Simulation summary

With HSE06 on r²SCAN+rVV10 geometries, we obtain for an unsupported (110) nanosheet comprising 8 cationic layers of m-HfO2 (P21/c) (-3% equibiaxial strain, adsorbate-free) (remark: this method missed its lab check; the k-mesh can miss a band edge) an ionization energy from the bulk VBM averaged over both surfaces of 7.13 eV.
With r²SCAN+rVV10, we obtain for a free-standing ZrO2 slab (parent phase: tetragonal P42/nmc, orientation: (001), cation layers: 12) (bare slab, Miller indices for a 3.6 × 3.6 × 5.2 Å cell) (remark: not checked against measurements; the k-mesh can miss a band edge) an energy from the valence band maximum to the vacuum level (average of both surfaces) of 7.60 eV, an electron affinity averaged over both surfaces of 3.69 eV and a calculated bandgap energy (counting any surface states) of 3.91 eV.
Calculations on a free-standing (100) film of 8 cation layers cut from monoclinic (P21/c) Hf0.5Zr0.5O2 (Hf and Zr in alternate planes, bare) with HSE06 on r²SCAN+rVV10 geometries (remark: not checked against measurements; the k-mesh can miss a band edge) yield an energy from the valence band maximum to the vacuum level (average of both surfaces) of 8.24 eV, an electron affinity averaged over both surfaces of 3.20 eV and a calculated bandgap energy (counting any surface states) of 5.04 eV.